Relaxed structures from a DFT study of interstitial H in amorphous In-Si-Zn oxide (In:Si:Zn = 3:1:2)

They can include metastable forms and reference structures, such as a clean host or a free molecule. Learned potentials proposed many of the starting structures, and made any amorphous part.

A periodic cell (HIn30O85Si10Zn20, charge +1), relaxed in r2SCAN:
146
Lattice="12.2445 0 0 0 12.2445 0 0 0 12.2445" pbc="T T T"
Zn 6.666 0.602 0.06
Zn 4.832 10.761 0.159
O 11.555 0.975 0.307
Zn 0.962 5.201 0.3
O 3.736 7.299 0.561
Zn 9.379 12.04 0.619
H 10.161 5.048 0.746
O 0.981 11.224 0.709
In 8.222 3.283 0.765
O 9.201 5.165 0.791
Si 2.199 7.874 0.807
O 7.639 11.232 0.845
In 7.164 9.189 0.914
O 4.103 4.356 1.042
O 6.838 6.693 0.958
O 4.906 0.316 1.111
O 0.18 3.55 1.081
In 2.735 0.228 1.175
O 6.569 2.253 1.344
O 1.183 6.76 1.452
O 10.474 7.511 1.464
O 5.321 9.825 1.8
In 5.048 6.121 1.903
O 2.213 9.088 1.878
In 8.668 6.72 2.28
In 4.686 2.75 2.355
O 10.37 11.865 2.369
O 2.65 1.89 2.577
Zn 0.986 2.829 2.755
O 8.014 8.749 2.839
O 8.647 3.301 2.927
Zn 0.807 10.17 2.862
In 11.797 7.309 3.016
In 5.624 11.706 3.037
Zn 7.577 1.639 3.067
O 3.386 11.508 3.059
O 5.458 4.543 3.311
In 3.814 9.315 3.295
In 9.218 10.382 3.318
O 11.432 1.944 3.371
O 0.626 12.052 3.399
Si 11.314 0.331 3.527
O 4.775 7.406 3.586
O 7.778 12.031 3.594
O 5.656 1.508 3.731
O 0.288 4.342 3.727
O 11.337 9.336 3.659
O 10.176 6 3.806
In 10.461 3.775 3.961
O 7.498 6.297 3.995
Zn 7.204 4.36 4.105
O 2.799 4.992 4.092
Zn 6.458 8.222 4.426
O 2.078 9.605 4.454
In 2.302 0.459 4.554
Si 1.331 5.205 4.625
O 0.807 6.787 4.572
O 5.458 10.051 4.602
Zn 4.429 5.71 4.707
O 10.689 12.002 4.916
In 8.915 6.727 5.483
O 8.897 10.155 5.471
Zn 8.463 12.158 5.477
Zn 6.066 2.002 5.566
O 7.606 3.246 5.589
O 3.951 0.348 5.819
In 10.981 9.971 5.824
O 1.686 2.055 5.926
O 10.53 3.587 5.999
Si 1.844 9.852 6.009
O 4.731 3.265 6.153
O 1.047 4.933 6.239
O 6.66 0.325 6.276
O 7.187 7.892 6.261
O 10.425 7.854 6.392
In 5.159 11.044 6.433
O 1.506 11.404 6.354
O 0.526 9.066 6.506
O 4.871 5.897 6.57
In 0.213 7.005 6.632
O 3.203 9.367 6.816
In 0.04 2.963 6.912
O 9.136 0.676 7.127
Zn 7.965 9.492 7.055
In 3.43 1.86 7.155
In 8.74 3.61 7.263
Si 4.838 4.435 7.276
O 8.58 5.797 7.349
Zn 6.63 6.523 7.684
O 11.063 10.947 7.782
O 11.751 1.136 7.902
Si 10.406 0.206 7.979
Zn 2.053 5.22 8.02
O 6.651 10.584 7.988
O 1.853 7.077 8.115
O 3.535 4.044 8.232
O 6.164 4.5 8.217
In 7.053 0.471 8.348
O 11.587 6.339 8.402
In 0.953 11.855 8.386
In 9.763 7.289 8.479
Si 3.256 9.55 8.46
O 4.125 10.951 8.548
O 5.101 1.575 8.564
O 10.167 3.414 8.731
O 0.813 3.827 8.778
O 8.918 9.191 8.786
O 2.422 1.082 8.901
O 7.79 2.299 8.926
O 1.773 9.87 9.062
O 4.045 8.42 9.236
O 9.84 0.105 9.528
O 6.664 7.132 9.652
Zn 5.724 10.456 9.694
In 6.045 3.135 9.797
In 11.305 4.772 9.778
In 0.807 7.629 9.782
Zn 4.14 0.375 9.884
Zn 10.431 10.389 9.875
In 2.206 2.865 10.01
O 11.264 8.649 10.077
Zn 7.639 8.777 10.118
In 9.485 2.096 10.211
O 9.537 6.16 10.3
O 6.193 0.003 10.432
O 0.364 11.638 10.464
In 4.8 7.493 10.846
O 4.253 2.959 10.954
O 11.26 3.063 11.097
O 5.004 5.465 11.052
Zn 1.869 10.362 11.097
O 7.461 3.959 11.158
O 2.394 4.722 11.245
In 7.633 6.016 11.225
O 12.161 6.148 11.174
O 5.859 9.325 11.284
O 3.359 11.532 11.424
O 1.759 8.44 11.565
O 1.519 1.935 11.739
Si 3.938 4.416 11.674
In 10.514 7.563 11.677
O 8.473 8.239 11.778
O 10.642 10.851 11.921
Si 12.004 11.736 11.981
O 8.734 1.487 12.052
Si 0.024 2.396 12.181

A periodic cell (HIn30O85Si10Zn20, charge +1), relaxed in HSE06:
146
Lattice="12.2445 0 0 0 12.2445 0 0 0 12.2445" pbc="T T T"
Zn 6.684 0.593 0.061
Zn 4.865 10.75 0.163
O 11.552 1.015 0.284
Zn 0.974 5.227 0.289
O 3.739 7.326 0.57
Zn 9.401 12.036 0.607
H 10.111 5.048 0.721
O 1.016 11.293 0.677
In 8.214 3.269 0.753
O 9.157 5.15 0.798
Si 2.202 7.898 0.814
O 7.662 11.225 0.827
In 7.184 9.201 0.926
O 4.111 4.363 1.038
O 6.836 6.696 0.964
O 4.93 0.281 1.138
O 0.195 3.569 1.065
In 2.776 0.176 1.228
O 6.563 2.258 1.345
O 1.185 6.787 1.451
O 10.48 7.445 1.452
O 5.345 9.823 1.821
In 5.05 6.128 1.893
O 2.222 9.112 1.885
In 8.663 6.721 2.273
In 4.691 2.757 2.353
O 10.379 11.848 2.373
O 2.67 1.884 2.533
Zn 0.992 2.816 2.723
O 8.052 8.757 2.827
O 8.658 3.283 2.92
Zn 0.812 10.125 2.94
In 11.769 7.285 3.02
Zn 7.571 1.631 3.053
O 3.401 11.501 3.1
In 5.629 11.702 3.058
O 5.452 4.55 3.301
In 3.83 9.31 3.299
In 9.225 10.389 3.336
O 11.446 1.917 3.37
O 0.642 12.026 3.411
Si 11.328 0.307 3.525
O 4.777 7.405 3.576
O 7.775 12.023 3.598
O 5.655 1.511 3.727
O 0.285 4.315 3.731
O 11.333 9.304 3.667
O 10.162 5.973 3.808
In 10.469 3.747 3.951
O 7.508 6.307 3.986
Zn 7.212 4.365 4.08
O 2.774 5.001 4.108
Zn 6.454 8.21 4.439
O 2.105 9.574 4.478
In 2.295 0.429 4.589
Si 1.305 5.198 4.629
O 0.763 6.768 4.577
O 5.459 10.05 4.62
Zn 4.411 5.713 4.697
O 10.702 11.967 4.904
In 8.913 6.712 5.478
O 8.898 10.151 5.477
Zn 8.45 12.143 5.493
Zn 6.078 2.02 5.559
O 7.609 3.269 5.587
O 3.947 0.329 5.835
In 10.969 9.957 5.836
O 1.698 2.033 5.934
O 10.547 3.542 5.98
Si 1.848 9.83 6.027
O 4.726 3.256 6.173
O 1.019 4.931 6.239
O 6.655 0.34 6.287
O 7.195 7.873 6.266
O 10.411 7.84 6.384
In 5.174 11.049 6.44
O 1.516 11.383 6.361
O 0.514 9.058 6.491
O 4.851 5.887 6.563
In 0.189 7.005 6.64
O 3.195 9.343 6.836
In 0.054 2.95 6.902
O 9.148 0.682 7.121
Zn 7.967 9.473 7.068
In 3.445 1.847 7.152
In 8.773 3.586 7.236
Si 4.813 4.437 7.28
O 8.581 5.77 7.329
Zn 6.625 6.503 7.687
O 11.057 10.947 7.781
O 11.765 1.126 7.875
Si 10.414 0.21 7.971
Zn 2.021 5.23 8.006
O 6.666 10.6 7.986
O 1.806 7.084 8.132
O 3.503 4.053 8.221
O 6.122 4.517 8.235
In 7.034 0.484 8.351
O 11.555 6.337 8.398
In 0.973 11.88 8.382
In 9.733 7.253 8.467
Si 3.253 9.557 8.471
O 4.14 10.943 8.538
O 5.103 1.587 8.571
O 10.159 3.406 8.728
O 0.788 3.829 8.768
O 8.924 9.146 8.784
O 2.437 1.102 8.888
O 7.784 2.3 8.916
O 1.779 9.908 9.06
O 4.012 8.427 9.268
O 9.86 0.125 9.519
O 6.668 7.128 9.667
Zn 5.729 10.467 9.692
In 6.051 3.142 9.789
In 11.286 4.772 9.767
In 0.799 7.625 9.809
Zn 4.137 0.381 9.892
Zn 10.499 10.406 9.874
In 2.23 2.915 9.968
O 11.282 8.652 10.115
Zn 7.668 8.752 10.142
In 9.467 2.094 10.201
O 9.517 6.164 10.306
O 6.191 0.011 10.425
O 0.368 11.66 10.44
O 4.258 2.999 10.934
In 4.809 7.513 10.855
O 5.017 5.501 11.085
Zn 1.873 10.385 11.099
O 11.143 3.134 11.15
O 7.439 3.959 11.162
O 2.415 4.763 11.235
In 7.618 6.007 11.238
O 12.152 6.144 11.156
O 5.882 9.328 11.278
O 3.384 11.529 11.44
O 1.439 2.01 11.616
O 1.76 8.456 11.573
Si 3.947 4.442 11.673
In 10.506 7.551 11.672
O 8.482 8.237 11.809
O 10.684 10.886 11.914
O 8.718 1.485 12.041
Si 12.031 11.789 11.961
Si 12.23 2.45 12.144

A periodic cell (In30O85Si10Zn20), relaxed in r2SCAN:
145
Lattice="12.2445 0 0 0 12.2445 0 0 0 12.2445" pbc="T T T"
Zn 6.713 0.692 0.042
Zn 4.906 10.873 0.117
O 11.539 0.934 0.349
Zn 0.895 5.149 0.34
O 6.338 7.017 0.51
O 3.585 7.25 0.527
Zn 9.386 12.081 0.635
O 0.982 11.206 0.744
In 8.264 3.429 0.755
O 8.807 5.419 0.771
Si 2.095 7.856 0.824
O 7.633 11.274 0.815
O 4.148 4.324 0.944
In 7.148 9.192 0.866
In 2.725 0.288 1.134
O 4.898 0.443 1.103
O 0.17 3.486 1.121
O 6.664 2.288 1.328
O 1.114 6.716 1.48
O 10.546 7.632 1.512
In 4.971 6.141 1.82
O 5.318 9.903 1.767
O 2.154 9.028 1.942
In 4.74 2.727 2.269
In 8.811 6.739 2.336
O 10.384 11.864 2.399
O 2.672 1.903 2.61
Zn 1.01 2.825 2.801
O 8.012 8.734 2.787
O 8.701 3.326 2.929
Zn 0.819 10.191 2.876
Zn 7.643 1.641 3.017
In 11.86 7.331 3.049
O 3.391 11.521 3.018
In 5.64 11.734 3.013
O 5.496 4.579 3.209
In 3.826 9.341 3.261
In 9.234 10.353 3.302
O 11.447 1.944 3.417
O 0.632 12.052 3.436
O 4.791 7.426 3.528
Si 11.321 0.333 3.565
O 7.809 12.028 3.568
O 5.707 1.53 3.692
O 0.309 4.354 3.748
O 11.36 9.352 3.704
O 10.237 6.031 3.867
In 10.486 3.787 3.984
Zn 7.231 4.383 4.049
O 7.539 6.329 3.98
O 2.822 4.999 4.063
Zn 6.462 8.214 4.409
In 2.335 0.461 4.537
O 2.14 9.635 4.493
Si 1.369 5.208 4.638
Zn 4.469 5.716 4.637
O 0.862 6.796 4.603
O 5.47 10.061 4.584
O 10.697 12.013 4.956
Zn 6.117 2.031 5.523
In 8.931 6.755 5.515
O 8.917 10.132 5.45
Zn 8.492 12.144 5.458
O 7.639 3.302 5.567
O 3.967 0.362 5.813
In 11.006 9.966 5.843
O 1.697 2.052 5.91
O 10.543 3.59 6.023
O 4.756 3.278 6.063
Si 1.894 9.845 6.051
O 6.683 0.343 6.221
O 1.095 4.926 6.247
O 7.189 7.903 6.255
O 10.454 7.869 6.425
In 5.17 11.058 6.42
O 1.551 11.396 6.395
O 4.899 5.917 6.498
O 0.563 9.059 6.52
In 0.25 6.996 6.656
In 0.058 2.95 6.907
O 3.235 9.336 6.879
In 3.442 1.899 7.137
Zn 7.979 9.498 7.052
O 9.137 0.609 7.153
Si 4.869 4.449 7.186
In 8.734 3.658 7.282
O 8.61 5.83 7.37
Zn 6.655 6.532 7.709
O 11.087 10.925 7.812
O 11.758 1.12 7.908
Si 10.42 0.182 8.009
O 6.672 10.628 7.951
O 3.581 4.034 8.142
O 6.204 4.497 8.12
Zn 2.097 5.206 8.06
O 1.871 7.061 8.152
In 7.074 0.513 8.294
O 11.611 6.306 8.395
In 0.959 11.82 8.405
O 5.118 1.584 8.502
In 9.815 7.315 8.527
Si 3.291 9.523 8.532
O 4.152 10.935 8.578
O 10.177 3.417 8.747
O 0.845 3.796 8.757
O 8.913 9.21 8.784
O 2.429 1.057 8.89
O 7.799 2.329 8.896
O 1.789 9.861 9.097
O 4.009 8.412 9.396
O 9.86 0.102 9.558
In 6.007 3.182 9.744
O 6.708 7.124 9.65
Zn 5.783 10.519 9.673
In 11.343 4.752 9.784
In 0.814 7.641 9.803
Zn 4.17 0.413 9.874
Zn 10.407 10.351 9.926
In 2.091 2.75 10.063
O 11.217 8.585 10.076
Zn 7.66 8.774 10.139
In 9.491 2.107 10.211
O 9.573 6.116 10.287
O 6.205 0.089 10.426
O 0.375 11.631 10.496
O 4.814 5.401 10.817
O 4.191 2.879 10.889
O 11.439 2.965 11.018
In 4.927 7.472 10.977
O 7.401 3.955 11.109
Zn 1.899 10.364 11.127
O 12.191 6.125 11.175
O 5.922 9.43 11.238
O 2.282 4.569 11.279
In 7.675 6.016 11.259
O 3.37 11.561 11.425
Si 3.872 4.354 11.584
O 1.592 8.485 11.635
In 10.521 7.448 11.728
O 8.535 8.261 11.788
O 1.566 1.812 11.872
O 10.63 10.841 11.941
Si 12.004 11.701 12.01
O 8.81 1.58 12.085
Si 0.052 2.329 12.235

A periodic cell (HIn30O85Si10Zn20, charge -1), relaxed in r2SCAN:
146
Lattice="12.2445 0 0 0 12.2445 0 0 0 12.2445" pbc="T T T"
Zn 6.146 1.657 0.091
Si 11.413 2.465 0.12
Zn 4.869 10.691 0.155
Zn 0.925 4.985 0.345
O 11.647 0.896 0.39
O 6.439 6.896 0.491
O 0.338 10.699 0.547
O 3.728 7.25 0.608
O 9.047 5.655 0.698
In 7.121 8.995 0.84
Si 2.205 7.767 0.874
O 5.165 0.283 0.981
In 8.323 3.77 0.956
O 7.9 10.942 1.102
In 3.037 0.505 1.224
O 12.189 3.428 1.18
O 4.196 4.374 1.212
O 1.319 6.523 1.497
O 10.865 7.71 1.454
O 6.762 2.671 1.596
O 5.375 9.835 1.821
In 5.101 6.188 1.899
O 2.139 8.937 2.014
In 9.15 6.885 2.341
Zn 0.431 10.265 2.426
O 10.65 11.68 2.62
Zn 0.933 2.614 2.721
O 2.716 1.98 2.779
O 8.075 8.707 2.805
In 8.939 10.647 2.942
O 8.911 3.482 3.003
In 12.198 7.278 3.036
O 3.582 11.63 2.959
In 5.768 11.809 2.961
In 4.399 3.18 3.112
Zn 7.618 1.923 3.228
In 3.855 9.427 3.249
O 0.88 12.078 3.272
O 5.631 4.818 3.475
O 11.532 1.853 3.573
O 4.858 7.514 3.568
O 7.809 0.042 3.719
Si 11.568 0.222 3.708
O 0.535 4.255 3.734
O 11.73 9.178 3.715
O 5.633 1.611 3.816
O 10.549 6.042 3.812
O 7.821 6.285 3.842
In 10.704 3.813 3.985
Zn 7.403 4.438 4.145
O 3.078 4.747 4.059
Zn 6.646 8.297 4.304
O 5.643 10.127 4.489
In 2.459 0.256 4.648
Si 1.614 5.052 4.636
O 1.254 6.676 4.594
Zn 4.5 5.99 4.722
O 2.48 9.986 4.699
O 11.299 11.908 5.188
O 8.993 10.232 5.348
O 7.702 3.089 5.442
In 9.136 6.65 5.437
In 11.089 9.869 5.641
Zn 8.532 12.147 5.61
Zn 6.216 1.771 5.728
O 4.143 0.281 5.95
O 1.934 1.938 5.979
O 10.78 3.72 6.037
O 7.344 7.694 6.089
O 1.348 4.804 6.237
Si 2.019 9.904 6.212
O 4.902 3.115 6.255
O 10.654 7.793 6.293
In 5.267 10.888 6.415
O 0.671 9.067 6.508
O 4.371 5.801 6.553
In 0.488 6.96 6.602
O 6.848 0.154 6.696
O 9.517 1.112 6.733
O 1.693 11.428 6.654
In 0.292 2.916 6.835
Zn 8.009 9.401 6.857
In 8.921 3.417 7.12
O 3.288 9.321 7.082
Si 4.83 4.425 7.222
O 8.76 5.687 7.265
In 3.565 1.735 7.371
Zn 6.909 6.576 7.74
O 6.302 9.706 7.672
Si 10.425 0.516 7.928
O 10.974 11.16 7.917
O 11.878 1.271 8.013
O 6.143 4.78 8.108
Zn 2.291 5.112 8.121
O 2.002 6.968 8.161
O 11.775 6.248 8.309
O 3.749 3.828 8.35
In 9.958 7.166 8.386
O 9.082 9.027 8.492
In 0.844 11.794 8.499
O 7.54 2.525 8.578
O 0.98 3.769 8.728
Si 3.263 9.47 8.729
In 7.209 0.44 8.804
O 10.097 3.452 8.859
O 4.132 10.853 8.921
O 5.141 1.285 9.006
O 2.376 1.027 9.064
O 1.735 9.786 9.245
O 9.498 0.601 9.264
O 3.935 8.282 9.53
Zn 5.798 10.001 9.503
Zn 10.385 10.215 9.574
In 5.905 3.353 9.7
In 11.469 4.686 9.689
O 6.815 7.209 9.663
In 0.929 7.59 9.797
Zn 7.922 8.924 10.042
O 7.501 10.914 9.962
Zn 3.904 0.201 10.075
O 11.338 8.555 10.068
O 9.735 6.095 10.212
In 1.678 2.521 10.3
In 8.941 2.486 10.253
O 0.401 11.819 10.542
O 11.982 2.877 10.908
O 4.748 5.242 10.912
In 4.984 7.338 11.014
O 7.491 1.137 11.067
O 7.503 4.021 11.084
O 0.094 5.997 11.131
In 7.857 6.113 11.184
Zn 1.697 10.299 11.326
O 4.663 2.724 11.369
O 5.774 9.319 11.36
O 10.249 11.128 11.373
O 2.389 4.09 11.54
Zn 8.353 11.692 11.63
In 10.655 7.393 11.694
O 8.628 8.237 11.71
O 1.676 8.337 11.685
O 3.252 11.436 11.655
Si 4 4.15 11.855
Si 11.687 11.695 11.867
H 2.117 1.495 12.189
O 9.818 2.703 12.223

A periodic cell (HIn30O85Si10Zn20, charge -1), relaxed in HSE06:
146
Lattice="12.2445 0 0 0 12.2445 0 0 0 12.2445" pbc="T T T"
Zn 6.166 1.638 0.107
Si 11.484 2.461 0.06
H 2.079 1.483 0.218
Zn 4.878 10.688 0.183
O 11.642 0.889 0.333
Zn 0.94 4.989 0.326
O 6.425 6.897 0.516
O 0.32 10.685 0.538
O 3.726 7.228 0.622
O 9.007 5.651 0.714
In 7.111 8.982 0.847
In 8.397 3.739 0.941
Si 2.213 7.77 0.874
O 5.184 0.284 1.027
O 0.003 3.398 1.145
O 7.918 10.912 1.062
O 4.212 4.343 1.234
In 3.075 0.511 1.285
O 10.843 7.662 1.438
O 1.305 6.54 1.485
O 6.852 2.648 1.569
O 5.387 9.838 1.847
In 5.093 6.176 1.913
O 2.166 8.946 2.003
In 9.134 6.878 2.344
Zn 0.462 10.275 2.421
O 10.63 11.712 2.63
Zn 0.941 2.604 2.72
O 8.089 8.713 2.8
O 2.724 1.964 2.945
In 8.932 10.659 2.891
O 8.937 3.476 3.004
In 12.165 7.274 3.015
O 3.588 11.626 2.981
In 5.755 11.815 3.001
Zn 7.639 1.9 3.202
In 4.367 3.195 3.192
In 3.861 9.425 3.262
O 0.871 12.067 3.303
O 5.611 4.819 3.499
O 11.549 1.853 3.602
O 4.857 7.512 3.576
O 7.799 0.019 3.707
Si 11.562 0.222 3.721
O 0.522 4.276 3.699
O 11.711 9.175 3.667
O 5.656 1.638 3.82
O 10.529 6.042 3.814
O 7.822 6.287 3.847
In 10.71 3.816 3.99
Zn 7.405 4.432 4.114
O 3.051 4.801 4.051
Zn 6.65 8.308 4.306
O 5.636 10.133 4.499
In 2.46 0.291 4.648
Si 1.579 5.088 4.608
O 1.203 6.701 4.582
Zn 4.481 6.01 4.749
O 2.479 9.984 4.697
O 11.274 11.891 5.187
In 9.116 6.649 5.441
O 8.986 10.215 5.362
O 7.717 3.121 5.454
In 11.072 9.85 5.579
Zn 8.545 12.123 5.611
Zn 6.255 1.798 5.732
O 4.132 0.264 5.95
O 1.937 1.929 6.025
O 10.781 3.704 6.029
O 7.33 7.678 6.099
O 1.31 4.825 6.198
Si 2.007 9.911 6.204
O 4.898 3.09 6.294
O 10.629 7.794 6.277
In 5.275 10.899 6.413
O 0.644 9.088 6.467
O 4.313 5.752 6.577
In 0.449 6.994 6.595
O 6.853 0.161 6.693
O 9.523 1.106 6.734
O 1.696 11.428 6.671
In 0.29 2.916 6.811
Zn 8.006 9.381 6.876
In 8.938 3.405 7.118
O 3.263 9.303 7.069
Si 4.796 4.393 7.258
O 8.749 5.683 7.264
In 3.581 1.698 7.376
O 6.292 9.717 7.663
Zn 6.899 6.553 7.763
Si 10.429 0.523 7.932
O 10.984 11.181 7.94
O 11.878 1.286 8.008
Zn 2.299 5.166 8.004
O 6.096 4.766 8.143
O 1.959 7.009 8.149
O 11.743 6.279 8.298
O 3.691 3.811 8.362
In 9.925 7.152 8.386
O 9.078 9.008 8.515
In 0.839 11.809 8.496
O 7.548 2.52 8.57
O 0.943 3.856 8.651
Si 3.249 9.457 8.71
In 7.21 0.439 8.797
O 10.092 3.468 8.863
O 4.103 10.851 8.893
O 5.145 1.281 9.003
O 2.375 1.058 9.083
O 1.733 9.764 9.241
O 9.491 0.615 9.255
O 3.975 8.294 9.507
Zn 5.756 9.982 9.495
Zn 10.413 10.197 9.562
In 5.945 3.33 9.717
In 11.452 4.712 9.671
O 6.811 7.195 9.682
In 0.918 7.603 9.804
O 7.459 10.916 9.943
Zn 3.896 0.188 10.072
In 1.74 2.672 10.143
O 11.344 8.549 10.096
Zn 7.905 8.925 10.06
In 8.946 2.483 10.239
O 9.722 6.103 10.22
O 0.414 11.77 10.526
O 12.076 2.886 10.865
O 4.757 5.251 10.95
In 4.975 7.341 11.026
O 7.504 1.143 11.059
O 7.526 4.019 11.075
O 0.096 5.991 11.112
In 7.844 6.109 11.204
Zn 1.72 10.308 11.333
O 10.255 11.124 11.345
O 4.705 2.727 11.37
O 5.774 9.307 11.369
O 2.426 4.052 11.548
Zn 8.359 11.681 11.595
In 10.637 7.394 11.687
O 8.613 8.221 11.721
O 1.709 8.334 11.676
O 3.284 11.435 11.657
Si 11.693 11.677 11.841
Si 4.035 4.137 11.876
O 9.899 2.758 12.152

A periodic cell (In30O85Si10Zn20), relaxed in r2SCAN:
145
Lattice="12.2445 0 0 0 12.2445 0 0 0 12.2445" pbc="T T T"
Si 11.457 2.512 0.017
Zn 6.075 1.593 0.104
Zn 4.775 10.705 0.161
Zn 0.914 5.043 0.299
O 11.771 0.961 0.357
O 6.418 6.922 0.492
O 3.711 7.261 0.608
O 0.269 10.701 0.553
O 8.997 5.616 0.702
In 7.075 9.026 0.849
In 8.308 3.704 0.898
Si 2.197 7.801 0.87
O 5.094 0.239 1.033
O 12.152 3.51 1.09
O 4.238 4.426 1.156
O 7.855 10.972 1.156
O 10.827 7.704 1.435
In 2.929 0.255 1.484
O 1.3 6.561 1.48
O 6.7 2.662 1.581
O 5.302 9.829 1.838
In 5.086 6.218 1.913
O 2.16 8.99 2.002
O 2.719 2.136 2.244
In 9.099 6.881 2.31
Zn 0.388 10.206 2.395
Zn 0.958 2.699 2.595
O 10.681 11.696 2.641
O 8.066 8.714 2.798
In 4.47 3.122 2.9
O 8.891 3.452 2.951
In 12.147 7.252 3.01
In 8.964 10.641 2.961
In 5.807 11.761 2.971
O 1.013 12.113 3.08
Zn 7.593 1.923 3.225
O 3.644 11.617 3.208
In 3.853 9.381 3.329
O 11.634 1.87 3.523
O 5.613 4.787 3.454
Si 11.698 0.242 3.625
O 0.496 4.317 3.6
O 4.825 7.468 3.624
O 7.812 0.043 3.712
O 11.716 9.165 3.708
O 5.611 1.593 3.802
O 10.496 6.038 3.787
O 7.775 6.305 3.845
In 10.693 3.809 3.904
O 3.046 4.689 3.951
Zn 7.389 4.443 4.112
Zn 6.645 8.23 4.312
Si 1.597 5.061 4.524
O 1.256 6.693 4.534
O 5.69 10.066 4.505
Zn 4.455 5.871 4.715
In 2.347 0.083 4.834
O 2.468 9.929 4.796
O 11.663 11.898 5.123
O 9.053 10.296 5.342
O 7.683 3.086 5.404
In 9.117 6.647 5.426
In 11.135 9.913 5.639
Zn 8.484 12.179 5.597
Zn 6.194 1.777 5.704
O 4.131 0.223 6.004
O 1.923 1.869 5.986
O 10.744 3.727 5.958
O 1.297 4.773 6.107
O 7.348 7.717 6.125
O 10.623 7.824 6.248
O 4.896 3.058 6.343
Si 2.038 9.835 6.325
In 5.294 10.86 6.395
O 4.183 5.686 6.55
In 0.417 6.947 6.528
O 9.588 1.112 6.622
O 0.656 9.052 6.566
O 6.841 0.169 6.688
In 0.254 2.902 6.724
Zn 8.022 9.434 6.843
O 1.738 11.375 6.758
In 8.905 3.422 7.075
O 3.341 9.336 7.187
Si 4.763 4.381 7.271
O 8.745 5.69 7.262
In 3.578 1.675 7.392
O 6.325 9.766 7.722
Zn 6.927 6.571 7.773
Si 10.429 0.528 7.867
Zn 2.304 5.184 7.894
O 10.984 11.176 7.871
O 11.874 1.299 7.995
O 6.066 4.813 8.126
O 1.944 7.012 8.056
O 11.727 6.309 8.276
O 3.659 3.79 8.397
In 9.93 7.228 8.362
O 7.512 2.522 8.542
O 0.888 3.916 8.541
O 9.077 9.088 8.489
In 0.82 11.828 8.532
In 7.183 0.426 8.803
O 10.072 3.456 8.816
Si 3.251 9.459 8.838
O 5.128 1.256 9.036
O 2.355 1.067 9.112
O 9.461 0.598 9.175
O 4.095 10.821 9.172
O 1.701 9.789 9.268
In 11.404 4.74 9.631
O 3.803 8.187 9.598
Zn 5.827 10.045 9.552
Zn 10.374 10.283 9.578
In 5.916 3.348 9.713
O 6.808 7.238 9.68
In 0.921 7.615 9.741
In 1.724 2.788 10.014
O 7.518 10.928 10.013
O 11.332 8.615 10.062
Zn 7.943 8.939 10.052
Zn 3.861 0.271 10.171
In 8.927 2.473 10.201
O 9.715 6.149 10.198
O 0.353 11.778 10.536
O 12.047 2.907 10.808
O 4.738 5.214 10.866
In 4.971 7.326 11.025
O 7.461 1.162 11.075
O 7.509 4.027 11.058
O 0.096 6.024 11.067
In 7.852 6.129 11.199
Zn 1.621 10.295 11.327
O 4.635 2.688 11.358
O 5.692 9.353 11.39
O 10.204 11.23 11.389
O 2.382 4.031 11.551
In 10.661 7.446 11.668
O 8.609 8.264 11.734
O 1.639 8.358 11.688
Zn 8.31 11.724 11.684
Si 4.002 4.134 11.828
O 3.063 11.59 11.809
Si 11.663 11.734 11.875
O 9.848 2.686 12.133
